When RuIn<sub>2</sub>O<sub>5</sub> in C2/m is calculated with r2SCAN, the ρ<sub>calc</sub> is 7.02 g/cm³, the E<sub>compound</sub> − E<sub>competing</sub> phases is 95 meV per atom, the cohesion energy is 4.67 eV/atom and the DOS(E<sub>F</sub>) is 0.14 per eV per atom.

When Bi<sub>2</sub>SbSe<sub>5</sub> in P2/c is calculated with r2SCAN+rVV10, the ρ<sub>calc</sub> is 6.80 g/cm³ and the DOS(E<sub>F</sub>) is 0.01 per eV per atom.

We ran r2SCAN on VTi<sub>7</sub>Sr<sub>8</sub>N<sub>16</sub> in P4mm and found that its ρ<sub>calc</sub> is 4.72 g/cm³, its E<sub>compound</sub> − E<sub>competing</sub> phases is 15 meV per atom, its cohesion energy is 5.58 eV/atom and its DOS(E<sub>F</sub>) is 0.06 per eV per atom.

We ran r2SCAN on Co<sub>2</sub>CaNaN<sub>2</sub> in P4<sub>2</sub>/nnm and found that its ρ<sub>calc</sub> is 3.99 g/cm³, its E<sub>compound</sub> − E<sub>competing</sub> phases is 46 meV per atom, its cohesion energy is 4.06 eV/atom and its DOS(E<sub>F</sub>) is 0.49 per eV per atom.

When AuNi<sub>2</sub>Fe in P-1 is calculated with r2SCAN, the ρ<sub>calc</sub> is 12.07 g/cm³, the E<sub>compound</sub> − E<sub>competing</sub> phases is 35 meV per atom, the cohesion energy is 4.41 eV/atom and the DOS(E<sub>F</sub>) is 0.52 per eV per atom.

We ran r2SCAN on W<sub>3</sub>Ge<sub>2</sub> in I4/mmm and found that its ρ<sub>calc</sub> is 15.04 g/cm³, its E<sub>compound</sub> − E<sub>competing</sub> phases is 122 meV per atom, its cohesion energy is 6.21 eV/atom and its DOS(E<sub>F</sub>) is 0.38 per eV per atom.

When Hf5B2 in P-6m2 is calculated with r2SCAN, the ρ<sub>calc</sub> is 12.72 g/cm³, the E<sub>compound</sub> − E<sub>competing</sub> phases is 21 meV per atom, the cohesion energy is 6.75 eV/atom and the DOS(E<sub>F</sub>) is 0.42 per eV per atom.

When MoSr<sub>2</sub>BaSe<sub>6</sub> in I4/mcm is calculated with r2SCAN, the ρ<sub>calc</sub> is 4.97 g/cm³, the E<sub>compound</sub> − E<sub>competing</sub> phases is 249 meV per atom and the cohesion energy is 4.06 eV/atom.